Computed values

With transition-state theory on r²SCAN+rVV10, we obtain for MoCl5 adsorbed on α-cristobalite SiO2(101) with 4.9 single silanols per nm² (1.63 nm² cell, gas at 10 Pa) (remark: not checked against measurements; includes a surface proton's move) a log10(θ) at adsorption-desorption equilibrium for the intact molecule, 250 °C, reactions ignored of -4.7.
Calculations on O at an interstitial site in low-density amorphous InGaZnO4, ρ = 4.75 g cm⁻³ (at a site where it rests at charge 0 as a peroxide ion, with O bonded to Ga at 1.90 Å, In at 2.28 Å, and O bonded to Zn at 2.15 Å, In at 2.25 Å, In at 2.26 Å, Fermi level at the conduction band minimum, against ½O2) with r²SCAN (remark: a learned potential made the glass; not checked against measurements, and a related check on crystals missed; one site in one model) yield an energy required to form the defect in charge state 0 of 0.71 eV.